Simulation summary

| Formula | Space group | experimental value | Method | Remark | Result |
|---|---|---|---|---|---|
| trigonal Ti(SeO₃)₂ | P3 | - | HSE | - | calculated least direct gap 4.30 eV |
| monoclinic Si₂N₂ICl | P2₁ | - | HSE | - | calculated least direct gap 5.13 eV |
| rhombohedral ZrNF (zirconium nitride fluoride) | R3̄m | - | HSE | - | calculated least direct gap 3.20 eV |
| orthorhombic K₈Li₅Be₇AlF₃₀ | Pmm2 | - | HSE | - | calculated least direct gap 8.27 eV |
| orthorhombic SbSeI (antimony selenide iodide) | Pnma | - | HSE | - | calculated least direct gap 2.05 eV |
| monoclinic Pr₄O₅Se | Pm | - | HSE | 4f levels left out | calculated least direct gap 4.38 eV |
| defect chalcopyrite cadmium selenogallate | - | smallest direct gap = 2.43 eV (optical absorption) | HSE | - | calculated least direct gap 2.40 eV |
| hexagonal ErInO₃ | - | - | r²SCAN | 4f levels left out | calculated least direct gap 2.73 eV |
| trigonal GaAlSb₂ | P3m1 | - | HSE | - | calculated least direct gap 0.86 eV |
| orthorhombic TiO(SO₄) (titanium oxide sulfate) | Pnma | - | HSE | - | calculated least direct gap 3.71 eV |
| tetragonal Tl₂InTaS₄ | I4̄2m | - | HSE | - | calculated least direct gap 2.63 eV; calculated band gap with spin-orbit coupling 2.16 eV |
| cubic ZrOS (zirconium oxide sulfide) | P2₁3 | - | HSE | - | calculated least direct gap 4.24 eV |